DFT results

transition-state theory on ωB97M-V//PBE0-D3(BJ) gives the gas-phase reaction Ti(NMe2)4 + H2 → TiH(NMe2)3 + HNMe2 (remark: not checked against measurements) a log10 of the rate per molecule in s⁻¹ at a co-reactant partial pressure of 100 Pa and 200 °C of -9.7, a log10 of the rate per molecule in s⁻¹ at a co-reactant partial pressure of 100 Pa and 300 °C of -7.4 and a log10 of the rate per molecule in s⁻¹ at a co-reactant partial pressure of 100 Pa and 400 °C of -5.8.